DFT results

Calculations on an In atom (bonded to 6 O; 3.70 Å from the defect) at an O vacancy holding two H (charge +2; as one H on metal and a hydroxyl; the missing O was bonded to 2 In and 1 Ga; nearest metals Ga at 1.9 Å, In at 2.0 Å, In at 2.3 Å, Ga at 3.3 Å and Zn at 3.6 Å) in a-InGaZnO₄ obtained at a quenching rate of 3 K ps⁻¹ with r²SCAN (remark: not checked against measurements; a learned potential made the glass; without the cell's charged background, about 0.2 eV higher per unit of positive charge; with the core hole its sign may differ) yield an In 1s binding energy shift in the initial-state approximation, relative to the In mean in the pristine film of -0.09 eV and a defect-induced initial-state shift in the In 1s binding energy of the same atom of -0.10 eV. With rev-vdW-DF2//r2SCAN+rVV10, we obtain for the etch step (*O)SiF3 + HF(g) → *OH + SiF4(g) (HF breaking the last Si-O back bond; once the site has reacted with 2 HF) on α-cristobalite SiO₂(101) slab terminated with F at an areal density of 4.9 nm⁻² (A_cell = 1.63 nm²) (remark: not checked against measurements) an energy of adsorption before reaction (negative = favourable) of -0.32 eV, a net energy change from isolated reactants to isolated products of -0.13 eV, a rxn energy (sep. reactants → sep. products, best site found) of -0.21 eV, an energy of reaction from infinitely separated reactants to surface-bound products prior to desorption of -0.41 eV and an energy required to desorb the volatile reaction product of 0.28 eV.